Computed values

crystal  case  functional  remark  largest overall uphill energy for the domain wall to get past the defect, easier of the two directions [eV]  overall migration barrier of the domain wall past the defect in the harder direction [eV]
Si in place of Hf at the 180° domain wall on (100) in polar orthorhombic (Pca21) HfO2  with the tetragonal pattern kept and the polar layers in register, charge 0, defect at (0.5, 0, 0.5) of the non-polar parent's cell, one defect per 51 Å² of wall, wall moving with oxygen staying in its cation tetrahedron  r2SCAN+rVV10  not checked against measurements; the wall slides freely from some places; the fixed cell favours places midway through a step; depends on the cell's width; a well on the path isn't counted  1.635  1.636